Compound  Symmetry  Functional  Remark  Net magnetic moment [μB per atom]
CaMgMo6S8  P1  r2SCAN+rVV10  -  0.00
Ba3PbSn4O12  R3m  r2SCAN meta-GGA  -  0.00
Cu2ThTi2O7  C2/m  HSE06 hybrid DFT  -  0.00
Ag16Cd7RuSi8Te8Se24  Cm  r2SCAN+rVV10  -  0.00
Cu2HgGeTeS3  Cm  r2SCAN meta-GGA  -  0.00
YNbN2  P63/mmc, no. 194  r2SCAN meta-GGA  -  0.00
Mg3CdO4  I4/mmm, no. 139  r2SCAN meta-GGA  -  0.00
B2 RuAl  -  r2SCAN meta-GGA  -  0.00
Cs2UO4  I4/mmm, no. 139  r2SCAN+rVV10  -  0.00
MgZn5Ti12O30  Pm  r2SCAN meta-GGA  -  0.00
Zr16Nb3N19  R-3  r2SCAN meta-GGA  -  0.00
MgHg2ZnTe4  I-42m, no. 121  r2SCAN+rVV10  -  0.00
Zr4Zn2O  C2/m, no. 12  r2SCAN meta-GGA  -  0.00
V6MoSe14  R3, no. 146  r2SCAN+D4  -  0.00
MnSn  P63/mmc, no. 194  r2SCAN meta-GGA  the magnetic order is undecided  1.64
Ba2Sr2ZrW3O6N6  Cc  r2SCAN+rVV10  -  0.00